- strontium metaniobate (SrNb<sub>2</sub>O<sub>6</sub>) (space group P-31m), (0001) biaxial strain, ε = -1.6%: r2SCAN (remark: doubtful: two programs disagree under PBEsol) hole effective mass (harmonic mean over directions) 3.951 mₑ